Task: estimate the r2SCAN+rVV10 result for a surface O atom (bonded to Si, and to Hf of the adsorbate; 0.3 Å below the adsorbate-free surface's top heavy atom) beside the adsorbed product of the step O-HfBr3* + H2O → O-HfBr2(OH)* + HBr (earlier: HfBr4 binds at O-H and loses Br as HBr) on α-cristobalite SiO2(101) with 4.9 single silanols per nm² (coverage 0.61 per nm²) (remark: the product may have lower forms).
Answer: internuclear distance of the oxygen-silicon bond 1.61 Å and O–Hf(ads) bond length 1.93 Å